Compound	Symmetry	System	Functional	Result
(100) AuCo2Hf2 surface	P4/mbm, tetragonal	10.4-Å-thick slab	LDA	work function φ 4.11 eV
F4IrO2Rb2	C2/m, monoclinic	S_O center, substitution level 1/8	PBEsol	energy of substitution 1.97 eV